First-principles data

Compound	Symmetry	Theory	Remark	Energy of formation [eV/atom]	experimental value
Cu6Ge2S	P-62m	MS-PBEl	doubtful: it includes the strain energy of another functional's geometry	0.1	-
MgHf2C	R3m	MS-B86bl	-	-0.5	-
MoCoAl5	P4/mmm	DFT-HSE06	-	-0.2	-
zincblende InBi	-	DFT-HSE06	doubtful: it includes the strain energy of another functional's geometry	-0.1	-
BaMgPO4F	C2/c	r2SCAN+D3(BJ)	doubtful: it includes the strain energy of another functional's geometry	-3.3	-
cubic BAs	-	MS-PBEl	-	-0.1	-
GaIn3P3Sb	Cm	r2SCAN+SOC	-	-0.3	-
CsNaZnS2	I-4m2	DFT-PBEsol	-	-0.9	-
Na2YInI6	R3	DFT-r2SCAN	-	-1.5	-
Sr2Cu2PAs	P-6m2	DFT-r2SCAN	-	-0.9	-
ZnCu7	Fm-3m	vdW-DF-cx	-	0.0	-
Mg2Mn2S3Se	R3m	SOGGA	not the ground state	-0.8	-
NiGeF6	R-3	r2SCAN-L	doubtful: it includes the strain energy of another functional's geometry	-2.3	-
C40 NbSi2	P6222	RPA@r2SCAN	-	-0.5	formation enthalpy = -32.1 kcal/mol (298 K)
Sr2IrO3	Immm	DFT-PBEsol	-	-2.1	-
YBi3S4Se2	Pm	DFT (LDA)	doubtful: it includes the strain energy of another functional's geometry	-0.8	-